DFT results

* SnSb, film with its surfaces parallel to the (100) planes, ≈9 Å thick, Sn → Al substitution at the outermost Sn sites: GGA-PBE average nearest-neighbor distance 3.037 Å, geometric thickness (center to center of the outermost atoms) 6.043 Å, nearest-neighbor distance between a substituted site and the rest of the film 3.006 Å
* (001)-oriented B31 NiSi surface, 11.0-Å-thick slab: GGA-PBEsol average nearest-neighbor distance 2.259 Å, separation of the film's two opposite outermost atomic planes 9.540 Å, minimum distance between any two atoms 2.224 Å